{"compound": "Mo₂S₈TaW", "space_group": "Cm, No. 8", "system": "(100)-plane biaxial strain: -2.4%", "method": "rev-vdW-DF2", "volume [Å³ per atom]": 17.5}
{"compound": "marcasite rhodium pernitride", "system": "[010] axis strained uniaxially by +1.6%", "method": "r2SCAN meta-GGA", "volume [Å³ per atom]": 9.3}
{"compound": "Ge₂Sc₂Te₇", "space_group": "C2/m, No. 12", "method": "DFT (PBEsol)", "volume [Å³ per atom]": 33.2}
{"compound": "Au₃CoSn₄", "space_group": "P3̄m1, No. 164", "method": "DFT-LDA", "volume [Å³ per atom]": 20.1}
{"compound": "SbTe₃", "space_group": "Cmcm, No. 63", "method": "r2SCAN+rVV10", "volume [Å³ per atom]": 31.9}
{"compound": "LuSc₅Se₄Te₄", "space_group": "P1̄, No. 2", "method": "r2SCAN meta-GGA", "volume [Å³ per atom]": 26.6}
{"compound": "O₆Sr₂TaZr", "space_group": "Fm3̄m, No. 225", "method": "PET-OMat-S (machine-learned potential)", "volume [Å³ per atom]": 14.0}
{"compound": "Fe5Co6Ga", "space_group": "Cmmm", "method": "r2SCAN meta-GGA", "volume [Å³ per atom]": 11.5}
{"compound": "Al₃Hf₃Pd₂", "space_group": "P6̄2m, No. 189", "method": "r2SCAN meta-GGA", "volume [Å³ per atom]": 18.2}
{"compound": "WCuAl", "space_group": "Imma", "method": "DFT-LDA", "volume [Å³ per atom]": 12.9}
{"compound": "Ca₂Ge₃InIr₄", "space_group": "P4̄m2, No. 115", "method": "DFT (PBEsol)", "volume [Å³ per atom]": 18.4}
{"compound": "Cr₁₀ReW", "space_group": "P1̄, No. 2", "system": "(001)-plane biaxial strain: +3%", "method": "DFT (PBEsol)", "volume [Å³ per atom]": 12.3}
{"compound": "In₃Ti₅", "space_group": "Cmmm, No. 65", "method": "DFT (PBEsol)", "volume [Å³ per atom]": 18.0}
{"compound": "AgAu₃Bi₄O₈", "space_group": "R3̄m, No. 166", "method": "HSE06 hybrid DFT", "volume [Å³ per atom]": 18.4}
{"compound": "CoRu₇", "space_group": "Fm3̄m, No. 225", "method": "r2SCAN meta-GGA", "volume [Å³ per atom]": 13.2}
{"compound": "BiIn₂P", "space_group": "P4̄m2, No. 115", "method": "HSE06 hybrid DFT", "volume [Å³ per atom]": 31.5}
{"compound": "C₄TaTi₂V₃", "space_group": "P3̄m1, No. 164", "system": "12 GPa", "method": "r2SCAN meta-GGA", "volume [Å³ per atom]": 11.0}
{"compound": "Co₅IrTaW", "space_group": "Amm2, No. 38", "method": "SG4", "volume [Å³ per atom]": 12.0}
{"compound": "C₅HfMoSi₃", "space_group": "P3m1, No. 156", "method": "PET-MAD-S 1.6 (machine-learned potential)", "volume [Å³ per atom]": 11.9}
{"compound": "selenium hexafluoride (SeF₆)", "space_group": "Im3̄m, No. 229", "system": "6 GPa", "method": "vdW-DF2", "volume [Å³ per atom]": 13.3}
{"compound": "AlCo₃Ru₃", "space_group": "R3m, No. 160", "system": "[0001] axis strained uniaxially by -3.6%", "method": "SevenNet-0 (machine-learned potential)", "remark": "not the ground state", "volume [Å³ per atom]": 12.4}
{"compound": "In5GaSe6", "space_group": "Cm", "system": "+2% biaxial strain in the (001) plane", "method": "rev-vdW-DF2", "volume [Å³ per atom]": 29.7}
{"compound": "RuGaCl6", "space_group": "R-3", "method": "CHGNet 0.3.0 (machine-learned potential)", "volume [Å³ per atom]": 22.2}
{"compound": "Al₆CaPd", "space_group": "P4/mmm, No. 123", "method": "revTPSS", "volume [Å³ per atom]": 19.1}
{"compound": "B₂O₆SnV", "space_group": "R3̄, No. 148", "system": "[0001] axis strained uniaxially by -1.6%", "method": "r2SCAN meta-GGA", "volume [Å³ per atom]": 10.7}
{"compound": "As₂In₅N₃", "space_group": "I4/mmm, No. 139", "system": "9 GPa", "method": "PET-OMAD-S (machine-learned potential)", "remark": "doubtful: it relaxed to a cell whose proportions differ from the given one's by over 8%", "volume [Å³ per atom]": 16.1}
{"compound": "CrMoN₄V₂", "space_group": "P3̄m1, No. 164", "system": "P3̄m1 ordering, 9% unlike pairs", "method": "SevenNet-l3i5 (machine-learned potential)", "volume [Å³ per atom]": 9.1}
{"compound": "Mn₈VW₃", "space_group": "P3m1, No. 156", "system": "(0001)-plane biaxial strain: -1.2%", "method": "DFT (PBEsol)", "volume [Å³ per atom]": 11.7}
{"compound": "Cu₂GaNi₃", "space_group": "Cmmm, No. 65", "system": "[001] axis strained uniaxially by +2%", "method": "DFT (PBEsol)", "volume [Å³ per atom]": 11.1}
{"compound": "CuTaTi", "space_group": "P4/nmm, No. 129", "method": "r2SCAN meta-GGA", "volume [Å³ per atom]": 15.6}
{"compound": "Ni3CuAl4", "space_group": "Pmmm", "method": "r2SCAN meta-GGA", "volume [Å³ per atom]": 12.0}
{"compound": "MoSe₄Te₂W₂", "space_group": "P3m1, No. 156", "system": "(0001)-plane biaxial strain: +1.5%", "method": "r2SCAN+D3(BJ)", "volume [Å³ per atom]": 23.3}